First-principles data

Formula  Space group  System  Functional  Average outward relaxation of the first-neighbor shell around the defect [Å]  Largest atomic shift in the host crystal [Å]
RbAu intermetallic  Pm$\bar{3}$m  V$_{\mathrm{Au}}^{0}$, 32-atom cell  DFT (PBEsol)  0.093  0.093